{"compound": "hexagonal Ti2TaAlC2", "space_group": "P63mc", "method": "DFT-PBEsol", "resistivity at 300 K [μΩ cm]": 29.4}